First-principles data

crystal, symmetry, system, functional, remark, result
TaS2, "R-3m, No. 166", -1.6% biaxial strain in the (0001) plane, r²SCAN+D3(BJ), -, strain normal to the (0001) plane 0.606 %
AgSbSe2S, Cmc21, -, mBEEF, -, volume 24.9 Å³/atom
WPt2S6, C2/m, -, rVV10, -, lowest optical phonon at the zone centre (negative if imaginary) -94.17 cm⁻¹
TiZrPbSe6, R3, -, DFT (LDA), doubtful: it includes the strain energy of another functional's geometry, formation energy -0.78 eV/atom
Cd2MgTe3, "Imm2, No. 44", -, DD-r²SCANH, -, calculated smallest direct gap 2.517 eV
Na2LaBiTeS3, Pm, -, r²SCAN0, -, calculated smallest direct gap 3.514 eV
RbLi2InBr4Cl2, "P-1, No. 2", -, DFT-PBEsol, -, transverse speed of sound in a polycrystal 1.452 km/s; elastic Debye temperature 154.7 K
HfZr2S2Se4, "P3m1, No. 156", at 1.5 GPa, MS1, -, calculated smallest direct gap 1.222 eV
Ba2MgF6, "I4/mmm, No. 139", -, WC, -, formation energy -3.94 eV/atom
Sc2Se2Te, Immm, +0.5% biaxial strain in the (100) plane, GW (G0W0@r²SCAN), -, calculated band gap 1.85 eV
TaMo2S5Se, P3m1, -, DFT (LDA), -, density of states within about 0.2 eV of the Fermi level 0.280 states/eV per atom
ZrAlB4, Pmmm, 1 + 1 superlattice, r²SCAN+D3(BJ)-ATM, -, volume 9.3 Å³/atom
CoCuIn3, "P3m1, No. 156", +1% biaxial strain in the (11-20) plane, DFT (LDA), -, density of states within about 0.2 eV of the Fermi level 0.389 states/eV per atom
Be2Zn3Se4Te, R3m, -, DFT-r2SCAN, -, volume 21.6 Å³/atom
Cs2K2TiTe4, "C222, No. 21", -, DFT (LDA), doubtful, hole mass (harmonic mean over directions) 1.300 m_e
PbTe3, P4/mmm, -, DFT-r2SCAN, without LO-TO splitting, highest zone-center phonon frequency 126 cm-1
ordered Ga0.25Al0.75N, "R3m, No. 160", "+2% biaxial strain in the (0001) plane, other dimensions held", CHGNet 0.3.0+D3(BJ) (machine-learned potential), -, "energy relative to the unstrained cell 12.98 meV/atom; mean in-plane stress, positive in tension 8.739 GPa"
NaK2I3, P-3m1, -, vdW-DF2, without LO-TO splitting, highest zone-center phonon frequency 138 cm-1
MgCoNi2C, P4/mmm, -, DFT-PBEsol, -, lowest optical phonon at the zone centre (negative if imaginary) 135.1 cm⁻¹; resistivity from phonons at 300 K (in the basal plane) 76.42 μΩ cm; resistivity from phonons at 300 K (along c) 59.30 μΩ cm; electron-phonon coupling constant λ 1.192; electrons' mean free path at 300 K 3.558 nm
TaRuBi, "F-43m, No. 216", -, LAK, -, formation energy 0.01 eV/atom
V3Mn2Pd, "P4/mmm, No. 123", -, DFT-PBEsol, -, volume 12.3 Å³/atom
Lu3InO4F4, "P1, No. 1", -, WC, doubtful, hole mass (harmonic mean over directions) 1.735 m_e
BaTiN2, I-42d, at 20 GPa, PET-MAD-S 1.6 (machine-learned potential), -, volume 14.5 Å³/atom
Ca3BN3, "P4/mmm, No. 123", -, DFT-r2SCAN, without LO-TO splitting, highest zone-center phonon frequency 1724 cm-1